Formula & Space group & Method & Remark & Formation energy [eV per atom] \\
\hline
monoclinic Nb1 Ta5 Te8 & Pm & OFR2 & doubtful: it includes the strain energy of another functional's geometry & -0.4 \\
Hf2CuZn6 & P-3m1 & BEEF-vdW & doubtful: it includes the strain energy of another functional's geometry & -0.1 \\